Calculated properties

* Rh (Fm-3m), (001) surface, 9.6 Å film: DFT-PBE D(E) averaged from about 0.2 eV below to about 0.2 eV above E<sub>F</sub> 1.606 states/eV per atom
* TiMo<sub>4</sub> (I4/m): DFT-PBE D(E) averaged from about 0.2 eV below to about 0.2 eV above E<sub>F</sub> 0.624 states/eV per atom
* gallium antimonide (I-4m2), (100) surface plane, 16.4 Å thick film: DFT-PBEsol D(E) averaged from about 0.2 eV below to about 0.2 eV above E<sub>F</sub> 0.391 states/eV per atom
* HfTaSi (Fmmm), (110) surface plane, 6.7 Å thick film: DFT (LDA) D(E) averaged from about 0.2 eV below to about 0.2 eV above E<sub>F</sub> 1.016 states/eV per atom
* Cu<sub>2</sub>CdSn (P-6m2), (11-20) surface plane, 6.3 Å thick film: DFT-PBEsol D(E) averaged from about 0.2 eV below to about 0.2 eV above E<sub>F</sub> 0.522 states/eV per atom
* ordered Zr<sub>0.5</sub>Ti<sub>0.5</sub>Si (Pmn2<sub>1</sub>), (100) surface plane, 7.4 Å thick film: DFT-PBEsol D(E) averaged from about 0.2 eV below to about 0.2 eV above E<sub>F</sub> 0.593 states/eV per atom
* rutile-type rhodium dioxide, (100) surface plane, 6.7 Å thick film: DFT-PBE D(E) averaged from about 0.2 eV below to about 0.2 eV above E<sub>F</sub> 0.915 states/eV per atom
* Zr<sub>3</sub>Si<sub>2</sub>, slab cut parallel to the (100) plane, ca. 11 Å thick, outermost silicon exchanged for arsenic: DFT-PBE D(E) averaged from about 0.2 eV below to about 0.2 eV above E<sub>F</sub> 1.002 states/eV per atom
* PdNiGeSi (Pmc21), (010) surface, 11.9 Å film: DFT-PBEsol D(E) averaged from about 0.2 eV below to about 0.2 eV above E<sub>F</sub> 0.444 states/eV per atom
* TiCrSb<sub>2</sub> (P-3m1): DFT (LDA) (remark: doubtful) D(E) averaged from about 0.2 eV below to about 0.2 eV above E<sub>F</sub> 0.578 states/eV per atom, spin polarisation in the vicinity of the Fermi level -15.73 %
* TaNbAsP (Imm2), (100) surface plane, 5.0 Å thick film: DFT-PBEsol D(E) averaged from about 0.2 eV below to about 0.2 eV above E<sub>F</sub> 0.725 states/eV per atom
* NbWS2Se2 (Cm): PBE+D3(BJ) D(E) averaged from about 0.2 eV below to about 0.2 eV above E<sub>F</sub> 0.486 states/eV per atom